Q: What does r²SCAN shifted to the HSE06 gap + SOC give for tetragonal LaBiOSe$_{2}$ [P4/nmm]?
A: The refractive index n (λ → ∞) is 4.55, the optical dielectric constant is 20.7, the refractive index at 589 nm is 2.56, the optical anisotropy Δn in the long-wavelength limit is 2.101, the Δn at 589 nm is 0.738 and the lowest photon energy with direct absorption coefficient α$_{dir}$ ≥ 1 μm⁻¹ is 0.47 eV.

Q: What does r²SCAN+rVV10 give for Ba3SrTe4 [Cmmm]?
A: The average partial charge on barium by Bader partitioning is 1.41 e, the average partial charge on strontium by Bader partitioning is 1.50 e and the average partial charge on tellurium by Bader partitioning is -1.43 e.

Task: estimate the r²SCAN result for monoclinic AgGa$_{4}$Al [C2/c].
Answer: mean Ag Bader volume 19.3 Å^3, mean Ga Bader volume 18.5 Å^3 and mean Al Bader volume 13.5 Å^3

Q: What does r²SCAN+rVV10 give for triclinic AgC$_{4}$NH$_{3}$I [P$\bar{1}$]?
A: The silver electric field gradient (V$_{zz}$) is -6.29 ×10²¹ V/m², the Ag quadrupolar asymmetry parameter η$_{Q}$ is 0.48, the nitrogen electric field gradient (V$_{zz}$) is -7.04 ×10²¹ V/m², the N quadrupolar asymmetry parameter η$_{Q}$ is 0.10, the magnitude of the N quadrupole coupling constant is 3.48 MHz and the maximum nitrogen nuclear quadrupole resonance (NQR) frequency is 2.70 MHz.

Q: What does r²SCAN+U shifted to the HSE06 gap give for rhombohedral CaMn$_{2}$SnO$_{6}$ [R3]?
A: The computed E$_{onset}$ − E$_{g}$ is 0.25 eV, the lowest photon energy with direct absorption coefficient α$_{dir}$ ≥ 10 μm⁻¹ is 1.94 eV, the α$_{direct}$ at λ = 589 nm is 19 per μm and the ideal solar conversion efficiency of a 0.5 micron thick PV cell without phonon-assisted absorption is 21.2 %.

Q: What does r²SCAN give for Ca2Ni4As3P [P-4m2]?
A: The atomic volume is 15.7 Å^3/atom.

Task: estimate the r²SCAN + SOC result for CuAu-ordered GaAlN$_{2}$.
Answer: r2SCAN-calculated gap including spin-orbit effects 3.36 eV

Task: estimate the HSE result for monoclinic C$_{7}$H$_{11}$ClN$_{2}$OS [C2].
Answer: computed electronic band gap 5.01 eV

Task: estimate the r²SCAN+rVV10 result for monoclinic PdTaF$_{6}$ [C2/m].
Answer: NN Ta–F separation 1.89 Å and NN Pd–F separation 2.24 Å

Task: estimate the r²SCAN result for hexagonal Ti$_{6}$InSb$_{2}$ [P$\bar{6}$2m].
Answer: formation energy -0.35 eV per atom

Task: estimate the r²SCAN result for rhombohedral Fe$_{4}$Rh [R$\bar{3}$m].
Answer: d$_{NN}$(Fe–Fe) 2.48 Å and NN Fe–Rh separation 2.53 Å

Q: What does r²SCAN+rVV10 give for orthorhombic Cs$_{2}$Au$_{2}$SnS$_{4}$ [Fddd]?
A: The energy separation between the two highest valence bands is 0.00 eV.